* aluminum [No. 225], self-supporting film (orientation (110), thickness 0.71 nm), 5 atomic layers, 300 K, current along [001]: r2SCAN (remark: not checked against measurements) Sharvin conductance per unit width with EF shifted by -0.2 eV 8.78 G₀/nm, Sharvin conductance per unit width with EF shifted by -0.1 eV 9.06 G₀/nm, Sharvin conductance per unit width with EF shifted by +0.1 eV 9.90 G₀/nm, Sharvin conductance per unit width with EF shifted by +0.2 eV 10.6 G₀/nm
* interstitial S inside the layer in free-standing monolayer MoSSe (Janus 2H): dielectric-dependent range-separated hybrid r2SCAN stable charge state at midgap Fermi level 0.00 e, q_max (stable charge states) 2 e, most negative thermodynamically stable charge -1 e
* gaseous AlCl3(AsH3), name: (arsine)trichloroaluminium: PBE0-D3(BJ)//ωB97X-D3(BJ) (remark: not checked against measurements; DFT may falsely share the charge between the ion's pieces) IP_ad (cation is a complex of weakly interacting fragments) 9.70 eV
* O-terminated TiN(111) with 1 ML O on the sites of the next N layer and H on 1/3 of the O atoms, reaction Mo(MeCp)(CO)2(NO) → Mo(MeCp)(CO)(NO)* + CO (Mo(MeCp)(CO)2(NO) = dicarbonyl(methylcyclopentadienyl)(nitrosyl)molybdenum), 0.93 nm² cell: rev-vdW-DF2//r2SCAN+rVV10 (remark: not checked against measurements) reaction energy from the separated reactants to the adsorbed products 0.50 eV, ΔEr for non-interacting reactants going to non-interacting products 0.74 eV, net reaction energy with reactants and products at infinite separation and the surface annealed 0.64 eV, ΔE_des (gaseous product) 0.24 eV
* bare Ru(0001), ordered monolayer of the phosphonic acid C11H26NO3P (R-PO(OH)2 → RPO3H* + ½ H2, R = 11-aminoundecyl), 3.97 molecules per nm², 1 per cell: rev-vdW-DF2 number of gauche defects in the chains 0 per cell, avg. no. of bonds to substrate 3 per molecule, mean molecule–substrate oxygen–ruthenium bond distance 2.25 Å
* the gas-phase dissociative ionization e⁻ + SiF2(NH2) → SiF2 + NH2⁺ + 2 e⁻: B2GP-PLYP-D3(BJ)//ωB97X-D3(BJ) (remark: not checked against measurements) thermodynamic threshold energy at 0 K 13.66 eV
* P2O5-SiO2 glass with an atomic ratio Si:P of 8:1 (model composition Si32P4O74), reaction Si-O + H2 → Si-H + H-O of one molecule with one Si-O bond, at one 1.62 Å bond picked as typical, with the attacked Si bonded to 4 O, and the leaving O to 2 Si at an angle of 137° to the bond: r2SCAN on r2SCAN+rVV10 geometries (remark: the same calculation in r2SCAN+rVV10 missed its lab check on reaction energies; the glass is a bond-switching model) reaction energy relative to the gas-phase molecule and the pristine glass (negative = exothermic) 1.18 eV
* aluminum nitride, nitrogen on the aluminum site (N_Al), charge +2: r2SCAN (remark: such values missed their lab check, which had only other elements) mean initial-state Al 2p binding energy shift of 3 atoms at 3.0 Å from the defect centre, relative to the pristine crystal 1.19 eV, initial-state ΔEB(Al 2p) w.r.t. perfect crystal (avg. of 3 atoms at r = 3.1 Å from defect center, lower-valued of 2 site types at this r) 1.14 eV, initial-state Al 2p core-level binding energy shift relative to the pristine crystal, averaged over 6 atoms at 3.1 Å from the defect center (higher value of 2 inequivalent site types at that distance) 1.23 eV
* GeSi3 [P-4m2], Li on Si's site, an ordered alloy, on the 2g site with 2 Si + 2 Ge neighbours at a mean 2.38 Å: HSE06 (remark: a charge may not be stable; this method missed its lab check on levels) ZPL energy for hole capture by the -1 charge state 0.61 eV, lattice reorganization energy λ (h⁺ capture, initial q = -1) 0.20 eV, mean phonon energy Eph for capture of a hole by the -1 charge state 30 meV, Huang–Rhys factor (lower bound) for hole capture in the -1 charge state 6.7, classical hole capture barrier (q = -1) 0.20 eV, peak emission energy Eem for hole capture at charge -1 (if radiative) 0.41 eV
* SiH* → H* + Si* on the Si-terminated C54-TiSi2(111) surface: RPBE//rev-vdW-DF2 (remark: not checked against measurements; the surface itself rearranges) reaction energy for separately adsorbed reactants and products -0.07 eV
* a-InGaZnO4 at a low density of 5.24 g/cm³, O atom (bonded to 1 In, 1 Ga and 2 Zn; 2.93 Å from the defect) at interstitial H (charge +1; as a hydroxyl; nearest metals Zn at 2.4 Å, In at 2.6 Å, In at 2.9 Å, In at 3.1 Å and Ga at 3.2 Å): r2SCAN (remark: such values missed their lab check; a learned potential made the glass; the sign means little, as η is near 1) ¹⁷O quadrupolar coupling constant C_Q 2.24 MHz, electric-field-gradient (EFG) asymmetry η 0.95
* the gas-phase dissociation WO2 → WO + O: ωB97M-V//ωB97X-D3(BJ) (remark: not checked against measurements; spin-contaminated; a ground state's spin is unsure) BDE at 0 K 6.56 eV
* zeta-niobium pentoxide, molybdenum interstitial defect (Mo_i): r2SCAN (remark: the guest may have taken a host atom's site) QTAIM charge of the Mo atom with the defect in the +5 charge state 2.70 e
* MeCHO adsorbed on α-cristobalite SiO2(101) with 2.4 OSiMe3 and 2.4 OH per nm², coverage 0.61 per nm², intact: RPBE-D3//r2SCAN+rVV10 (remark: not checked against measurements; distant slab atoms move, so it may depend on the cell's size; one of several forms of this termination; at best metastable, as a reacted form is lower in r2SCAN+rVV10) adsorption energy (negative if bound) -0.56 eV
* 4H-SiC (space group P6₃mc) in which In replaces 2.78% of the C atoms (1.3×10²¹ cm⁻³), periodic array of neutral dopants, site beside 4 Si (hexagonal), at the undoped r2SCAN lattice, site symmetry 3m, no spin-orbit coupling: HSE06 on r2SCAN geometries (remark: not checked against measurements; another form is close in energy, and other methods may prefer it) change in energy on doping of the lowest minority-spin level arising from the splitting of the conduction band edge -0.003 eV, spectral weight of the lowest level of the split conduction band edge (minority spin) 78 %, doping-induced conduction-band-edge shift ΔEc for the second-lowest split component (minority spin) 0.166 eV, spectral weight of the 2nd-lowest sublevel of the split CB edge for minority spin 10 %
* N_Si in the topmost plane of tetragonal MoSi2(112) (Si termination), N relaxes off the site: r2SCAN+rVV10 on rescaled rev-vdW-DF2 geometries (remark: the same calculation in rev-vdW-DF2 missed its lab check on pure metals) formation energy of substitutional N at the Si site relative to NH3(g) − 3/2 H2(g) and Si(s) 2.00 eV, energy of segregation from the corresponding site 4.4 Å deep to this site (negative if favorable) -2.16 eV